Calculated properties

Ga_Hf defect near the interface between amorphous HfO2 and the amorphous InGaZn4O7 beneath it, a-HfO2 side, 0.4 Å from interface 2, site with 7 O nearest neighbors / HSE06 (remark: one site in one model; shallow levels aren't counted) / preferred charge state for a Fermi level at the valence band top of amorphous InGaZn4O7: 1 e / thermodynamically stable charge state for EF at the a-InGaZn4O7 CBM: -1 e